Simulation summary

formula  symmetry  case  theory  remark  principal component of A(¹⁴N) with the smallest absolute value [MHz]  ¹⁴N principal hyperfine coupling constant (middle by magnitude) [MHz]  principal ¹⁴N hyperfine coupling constant of largest magnitude [MHz]  part of the ¹⁴N hyperfine constant a_iso due to core-electron spin polarization [MHz]
wurtzite AlN  P6_3mc  Hf-H pair (Hf_Al–H_i), charge +1, spin 1/2, about Cs symmetry, nucleus: N with 3 Al at 1.90 to 1.92 Å and 1 Hf at 2.06 Å, 2.19 Å from the atom with the most spin  hybrid DFT (HSE06)  this charge is never the stable one  3.61  3.62  12.8  -2.73